TaMoS2Se2 in P3m1, Nb substituting for Ta, 1 in 4 / PET-OMAD-S (machine-learned potential) (remark: doubtful: it includes the strain energy of another functional's geometry) / substitution energy: -0.1 eV
GeSc2Te4 in I-4m2, No. 119, point defect Al_Ge, 1 out of 5 / r²SCAN / substitution energy: -0.2 eV